amorphous gallium zinc oxide with an atomic Ga:Zn ratio of 5:1, H atom (neighbours Ga at 1.65 Å (which has 3 O), Ga at 1.97 Å (4 O); nearest O at 2.53 and 2.53 Å) at an O vacancy holding one H (charge 0; as H on metal; the missing O was bonded to 2 Ga and 1 Zn; nearest metals Ga at 1.8 Å, Zn at 2.0 Å, Ga at 2.2 Å, Ga at 2.6 Å and Ga at 2.8 Å) by HSE06 on r²SCAN geometries (remark: not checked against measurements; a learned potential made the glass; this form is never the stable one in HSE06) => ¹H a_iso 113 MHz, principal ¹H hyperfine coupling constant of least magnitude 107 MHz, principal ¹H hyperfine coupling constant of intermediate magnitude 111 MHz, principal ¹H hyperfine coupling constant of greatest magnitude 120 MHz
amorphous In-Zn oxide (In:Zn = 1:1), H atom (neighbours Zn at 1.66 Å (which has 4 O), In at 2.22 Å (5 O); nearest O at 2.16 and 2.45 Å) with the most spin in its sphere at interstitial H (charge 0; as H on metal; nearest metals Zn at 1.7 Å, In at 2.2 Å, Zn at 2.3 Å, In at 2.6 Å and Zn at 2.9 Å) by r2SCAN (remark: a learned potential made the glass; the structure isn't a minimum in HSE06; this form is never the stable one in HSE06) => ¹H a_iso 672 MHz, principal ¹H hyperfine coupling constant of least magnitude 670 MHz, principal ¹H hyperfine coupling constant of intermediate magnitude 673 MHz, principal ¹H hyperfine coupling constant of greatest magnitude 674 MHz